r²SCAN gives Ti₃O in P3̄1c an energy of formation of -1.52 eV per atom.
r²SCAN gives Cu₂TiP in I4₁/amd an energy of formation of -0.63 eV per atom.
r2SCAN+U gives NbNi₂BO₆ in Pnma an energy of formation of -2.25 eV per atom.
r²SCAN gives Sc6OsTe2 in P-62m an energy of formation of -0.78 eV per atom.
r2SCAN+U gives Sr4CrMoO8 in C2/m an energy of formation of -2.85 eV per atom.
Experiment gives TeF4 (P212121) a formation enthalpy of -1032.2 kJ/mol (298 K). r2SCAN+rVV10 gives tellurium tetrafluoride in P2₁2₁2₁ an energy of formation of -2.27 eV per atom.
r²SCAN gives NaScB₄H₁₆ in Cmcm an energy of formation of -0.30 eV per atom.
Measurements on CrN (Fm-3m) find a formation enthalpy of -125 kJ/mol (298 K). r²SCAN gives CrN in I41md an energy of formation of -0.50 eV per atom.
r²SCAN gives CdAl4P4Se in R3m an energy of formation of -0.72 eV per atom.
r2SCAN+rVV10 predicts that NbInF₅ in Imma has an energy of formation of -2.83 eV per atom.
r²SCAN gives TaLi₆KO₆ in R3̄m an energy of formation of -2.39 eV per atom.
r²SCAN predicts that pyrochlore ytterbium titanate has an energy of formation of -3.44 eV per atom.